Crystal & Space group & System & Theory & Remark & Result \\
\hline
ZrTiSn2S8 & P2/m & Sb substituting for S (next to 2 Sn and 1 Zr), 1 in 16 & PET-OMat-S (machine-learned potential) & doubtful: it includes the strain energy of another functional's geometry & ΔE_sub 0.78 eV \\
Ti2Hf4Si3Ge & Amm2, No. 38 & - & HISS & - & density of states N(E) averaged over approximately EF ± 0.4 eV 0.521 states/eV per atom; formation energy referenced to the P4/mbm phases of Hf2TiSi2 and Hf2TiGe2 0.590 meV/atom \\